Simulation summary

Formula	Symmetry	Functional	K0 [GPa]
orthorhombic TlNa₉Cl₁₀	Cmmm, no. 65	r2SCAN+rVV10	28